Calculated properties

| formula | space group | case | functional | remark | maximum zone-center phonon frequency (no LO-TO splitting) [cm⁻¹] |
|---|---|---|---|---|---|
| LiBO<sub>2</sub> | I-42d | uniaxial strain ε = -1.5% along [001] | PBEsol | without LO-TO splitting | 961 |
| K2HF | P4/mmm | +3% biaxial strain in the (110) plane | r²SCAN | without LO-TO splitting | 658 |